With DFT-PBEsol, we obtain for B2NP (P3m1, trigonal) a lowest optical phonon at the zone centre (negative if imaginary) of 265.6 cm⁻¹, a mean lattice thermal conductivity at 300 K of 54.16 W/(m K), a lattice thermal conductivity across the c axis at 300 K of 51.22 W/(m K), a lattice thermal conductivity along the c axis at 300 K of 60.03 W/(m K) and a mean lattice thermal conductivity at 300 K with a single isotope of each element of 56.45 W/(m K).
Calculations on RhRu (Pm-3m, cubic) (with the lattice vectors of RhAl) with PBEsol+DMFT yield a largest lasting moment of a d shell in the paramagnet of 0.365 μB, a largest instantaneous moment of a d shell of 1.640 μB and a mass enhancement of the quasiparticles of 1.377.
With GAM, we obtain for Ba2SrMg2Bi4 (C2/m, monoclinic) (remark: doubtful: it relaxed to a cell whose proportions differ from the given one's by over 8%) an energy of formation of -0.38 eV per atom.
Calculations on BeMg3S3Se (R3m, rhombohedral) with DFT-r2SCAN yield a lowest optical phonon at the zone centre (negative if imaginary) of 44.93 cm⁻¹, a mean electronic relative permittivity of 4.172, a long-wavelength refractive index (mean over directions) of 2.043 and a birefringence (extraordinary less ordinary index) of -0.020.
Calculations on Zn2GaAl3O8 (R-3m, rhombohedral) (+2.4% (0001) biaxial strain) with DFT-r2SCAN yield a lattice constant a of 5.874 Å, a lattice constant c of 14.02 Å, a density of 4.869 g/cm³, a mean distance to the nearest neighbour of 1.944 Å, a shortest distance from Zn to its first shell of neighbours of 1.967 Å and a longest distance from Zn to its first shell of neighbours of 1.985 Å.
Calculations on LiBiS2 (R-3m) with DFT-PBEsol yield a volume of 20.8 Å³ per atom.
With DFT-r2SCAN, we obtain for InLaTe2 (R3m, rhombohedral) an energy of formation of -1.22 eV per atom.
With DFT-PBEsol, we obtain for In4AlAs2Sb3 (Imm2, orthorhombic) a bulk modulus of 49 GPa.
With DFT-PBEsol, we obtain for BaSrSnTe3 (C2/m) a bulk modulus of 35 GPa.
Calculations on PtAu2Zn3 (P4/mmm, tetragonal) with DFT-r2SCAN yield a lowest optical phonon at the zone centre (negative if imaginary) of 45.61 cm⁻¹.
Calculations on Sc3Cu2Zn3 (P-62m) (on the lattice of Sc3Pd2Zn3) with HSE12s yield a density of states within about 0.2 eV of the Fermi level of 0.700 states/eV per atom.
With SevenNet-l3i5 (machine-learned potential), we obtain for Sr2IrBiO6 (P-1, triclinic) (with the lattice vectors of Ba2IrBiO6) a lowest optical phonon at the zone centre (negative if imaginary) of 32.14 cm⁻¹.
Calculations on Ir5Ni (P4/mmm, tetragonal) (+2% (110) biaxial strain) with DFT-r2SCAN (remark: doubtful) yield an energy relative to the unstrained cell of 19.22 meV/atom.
Calculations on Ni2SnSb (P-6m2) (+2.4% biaxial strain in the (0001) plane) with DFT-PBEsol yield a resistivity at 300 K of 7.4 μΩ cm.
Calculations on Hf5ZrGa2N2 (Amm2, orthorhombic) with DFT-PBEsol yield an elastic Debye temperature of 384.6 K.
With MACE-MPA-0 (machine-learned potential), we obtain for Pd4Ni (Immm, orthorhombic) (remark: without LO-TO splitting) a top optical phonon of 193 cm⁻¹.